crystal, space group, functional, energy separation between the two highest valence bands [eV]
rhombohedral Bi3AsTe3S3, R3m, r2SCAN+rVV10, 0.30